| crystal | symmetry | method | bulk modulus [GPa] |
|---|---|---|---|
| rhombohedral In$_2$Al$_5$P$_6$As | R3m, #160 | PET-OMAD-S (machine-learned potential) | 75 |
| MgIn2AlSn2 | Ibam | PET-OMat-S (machine-learned potential) | 39 |
| cubic NaScRuH$_6$ | F$\bar{4}$3m, #216 | GGA-PBEsol | 78 |
| B2 InLa | - | rVV10 | 51 |